DFT results

DFT (r2SCAN) run on Al0.83Sc0.17N with 2.08% cation-site Lu doping in the layered-hexagonal (h-BN-type) phase, layers held planar, stress-free, one quasi-random Al39Sc8LuN48 cell (remark: not checked against measurements) finished: energy difference from the wurtzite phase, E − E_wurtzite = 152.9 meV per formula unit
r2SCAN+rVV10 run on rock salt AlN with Zn on 16.7% of the cation sites and Zr on 16.7% of the cation sites, stress-free, one quasi-random Al32Zn8Zr8N48 cell (remark: this method missed its lab check) finished: energy difference from the wurtzite phase, E − E_wurtzite = 265.2 meV per formula unit
HSE06 on r2SCAN+rVV10 geometries run on ZB AlN containing 41.7% scandium (cation basis), stress-free, one quasi-random Al28Sc20N48 cell (remark: not checked against measurements) finished: energy difference from the wurtzite phase, E − E_wurtzite = 56.4 meV per formula unit
HSE06 on r2SCAN+rVV10 geometries run on (Zn, Nb) co-doped layered hexagonal GaN with 8.33% Zn and 4.17% Nb on the cation sites, layers held flat, stress-free, one quasi-random Ga42Zn4Nb2N48 cell (remark: not checked against measurements) finished: energy difference from the wurtzite phase, E − E_wurtzite = 413.2 meV per formula unit
DFT (r2SCAN) run on zinc blende GaN with Y on 25% of the cation sites, stress-free, one quasi-random Ga36Y12N48 cell (remark: not checked against measurements) finished: energy difference from the wurtzite phase, E − E_wurtzite = 77.6 meV per formula unit
DFT (PBEsol) run on zinc-substituted bulk AlN in the graphite-like hexagonal phase (sheets held planar, 12.5% of cations substituted, compensated by removing 4.17% of the nitrogen), stress-free, one quasi-random Al42Zn6N46 cell (remark: not checked against measurements) finished: energy difference from the wurtzite phase, E − E_wurtzite = 170.2 meV per formula unit
DFT (LDA) run on ZB AlN containing 8.33% boron (cation basis), stress-free, one quasi-random Al44B4N48 cell (remark: not checked against measurements) finished: energy difference from the wurtzite phase, E − E_wurtzite = 53.7 meV per formula unit
DFT (r2SCAN) run on zinc blende AlN co-doped with 16.7% Ca and 8.33% V on the cation sites, stress-free, one quasi-random Al36Ca8V4N48 cell (remark: not checked against measurements; a structure has almost no gap, so the k-mesh may be too coarse) finished: energy difference from the wurtzite phase, E − E_wurtzite = 110.2 meV per formula unit
HSE06 on r2SCAN+rVV10 geometries run on layered hexagonal Al0.67Sc0.33N (layers constrained to be planar) co-doped with 2.08% Ti on the cation sublattice and 2.08% C on the anion sublattice, stress-free, one quasi-random Al31Sc16TiCN47 cell (remark: not checked against measurements) finished: energy difference from the wurtzite phase, E − E_wurtzite = 69.9 meV per formula unit
DFT (PBEsol) run on ZB AlN containing 8.33% neodymium (cation basis), stress-free, one quasi-random Al44Nd4N48 cell (remark: not checked against measurements) finished: energy difference from the wurtzite phase, E − E_wurtzite = 47.1 meV per formula unit
DFT (r2SCAN) run on (Zn, Ti) co-doped layered hexagonal AlN with 4.17% Zn and 4.17% Ti on the cation sites, layers held flat, stress-free, one quasi-random Al44Zn2Ti2N48 cell (remark: not checked against measurements) finished: energy difference from the wurtzite phase, E − E_wurtzite = 209.9 meV per formula unit
RPA@r2SCAN on r2SCAN+rVV10 geometries run on zinc blende AlN, stress-free (remark: not checked against measurements) finished: energy difference from the wurtzite phase, E − E_wurtzite = 49.8 meV per formula unit
DFT (PBEsol) run on rock salt AlN with Li on 16.7% of the cation sites and V on 16.7% of the cation sites, stress-free, one quasi-random Al32Li8V8N48 cell (remark: the same calculation in r2SCAN+rVV10 missed its lab check; a structure wasn't relaxed in its final electronic state; a structure has almost no gap, so the k-mesh may be too coarse; sensitive to the k-mesh or electronic state) finished: energy difference from the wurtzite phase, E − E_wurtzite = -69.8 meV per formula unit
DFT (PBEsol) run on AlN in the NaCl (B1) structure containing 16.7% ytterbium on the metal sites, stress-free, one quasi-random Al40Yb8N48 cell (remark: the same calculation in r2SCAN+rVV10 missed its lab check) finished: energy difference from the wurtzite phase, E − E_wurtzite = 235.7 meV per formula unit
HSE06 on r2SCAN+rVV10 geometries run on AlN with 4.17% cation-site La doping in the layered-hexagonal (h-BN-type) phase, layers held planar, stress-free, one quasi-random Al46La2N48 cell (remark: not checked against measurements) finished: energy difference from the wurtzite phase, E − E_wurtzite = 262.3 meV per formula unit
r2SCAN+rVV10 run on AlN in the NaCl (B1) structure containing 16.7% boron on the metal sites, stress-free, one quasi-random Al40B8N48 cell (remark: this method missed its lab check) finished: energy difference from the wurtzite phase, E − E_wurtzite = 406.4 meV per formula unit
HSE06 on r2SCAN+rVV10 geometries run on zinc blende GaN co-doped with 4.17% Zn and 4.17% Zr on the cation sites, stress-free, one quasi-random Ga44Zn2Zr2N48 cell (remark: not checked against measurements) finished: energy difference from the wurtzite phase, E − E_wurtzite = 31.2 meV per formula unit
DFT (r2SCAN) run on ZB AlN containing 25% ytterbium (cation basis), stress-free, one quasi-random Al36Yb12N48 cell (remark: not checked against measurements) finished: energy difference from the wurtzite phase, E − E_wurtzite = 110.2 meV per formula unit
DFT (LDA) run on rock salt Zn0.67Mg0.33O with Ti on 2.08% of the cation sites and compensating vacancies on 2.08% of the cation sites, stress-free, one quasi-random Zn30Mg16TiO48 cell (remark: the same calculation in r2SCAN+rVV10 missed its lab check) finished: energy difference from the wurtzite phase, E − E_wurtzite = 11.9 meV per formula unit
DFT (LDA) run on GaN in the NaCl (B1) structure containing 50% indium on the metal sites, stress-free, one quasi-random Ga24In24N48 cell (remark: the same calculation in r2SCAN+rVV10 missed its lab check) finished: energy difference from the wurtzite phase, E − E_wurtzite = 628.2 meV per formula unit
DFT (PBEsol) run on GaN with 8.33% cation-site Y doping in the layered-hexagonal (h-BN-type) phase, layers held planar, stress-free, one quasi-random Ga44Y4N48 cell (remark: not checked against measurements) finished: energy difference from the wurtzite phase, E − E_wurtzite = 391.6 meV per formula unit
HSE06 on r2SCAN+rVV10 geometries run on zinc blende AlN co-doped with 33.3% Ca and 16.7% V on the cation sites, stress-free, one quasi-random Al24Ca16V8N48 cell (remark: not checked against measurements) finished: energy difference from the wurtzite phase, E − E_wurtzite = 38.6 meV per formula unit
DFT (LDA) run on AlN in the NaCl (B1) structure containing 41.7% lutetium on the metal sites, stress-free, one quasi-random Al28Lu20N48 cell (remark: the same calculation in r2SCAN+rVV10 missed its lab check) finished: energy difference from the wurtzite phase, E − E_wurtzite = 119.2 meV per formula unit
DFT (LDA) run on zb-Al0.75Sc0.25N:Zr with Zr on 12.5% of cation sites and compensating cation vacancies on 4.17%, stress-free, one quasi-random Al28Sc12Zr6N48 cell (remark: not checked against measurements) finished: energy difference from the wurtzite phase, E − E_wurtzite = 161.8 meV per formula unit